[transition-state theory on ωB97M-V//r2SCAN+rVV10] amorphous SiO2 with 4.1×10¹⁴ OH/cm², reaction O-H* + ZrCp(NMe2)3 → O-Zr(C5H5)(NMe2)2* + HNMe2 (with further changes of bonds; ZrCp(NMe2)3 = (cyclopentadienyl)tris(dimethylamido)zirconium), in-plane cell area 1.45 nm², pressure of the gas 10 Pa (remark: r2SCAN+rVV10 missed its lab check on sticking probabilities; an upper limit; no saddle was found; one patch of a glass that a learned potential made; other bonds change too; the slab has a lower form): log₁₀ of the net reaction rate per surface site (s⁻¹) at 150 °C, side reactions ignored = 4.2, log₁₀ of the net reaction rate per surface site (s⁻¹) at 250 °C, side reactions ignored = 4.1, log₁₀ of the net reaction rate per surface site (s⁻¹) at 350 °C, side reactions ignored = 4.1, log₁₀ of the net reaction rate per surface site (s⁻¹) at 450 °C, side reactions ignored = 4.1